- Ag3ScCl6 (R-3): DFT (r2SCAN) static εr 11.1
- As1 Au2 Cs3 K1 P1 (Pm), -2% biaxial strain in the (001) plane: DFT (PBEsol) (remark: doubtful) static εr 13.7
- Ca1 F1 H1 O1 (R3m), +1.6% biaxial strain in the (0001) plane: r²SCAN+D4 static εr 5.3
- Ba2 Cd1 H6 (Fm-3m): r²SCAN+D3(BJ) static εr 19.1
- Al4 Ba1 O8 Sr1 (P1): DFT (PBEsol) static εr 12.0
- As2 Cs1 Mg4 P1 (P4/mmm), +2% biaxial strain in the (100) plane: DFT (r2SCAN) static εr 13.4
- C1 Ca2 O4 (Pnma), on the lattice of Ca2SiO4: r²SCAN+D3(BJ) static εr 14.0
- C4 Hf1 Si3 (P-4m2): DFT (PBEsol) (remark: doubtful) static εr 14.0
- In1 Li1 S1 Se1 (I212121), +3% uniaxial strain along [100]: r²SCAN+D3(BJ) static εr 7.9
- Ca1 O6 Sb2 Sn1 (R3): DFT (PBEsol) static εr 10.4
- half-Heusler ZrRhBi: DFT (PBEsol) (remark: doubtful) static εr 25.5
- Al1 Ga3 In2 P6 (P3m1): DFT (PBEsol) (remark: doubtful) static εr 12.5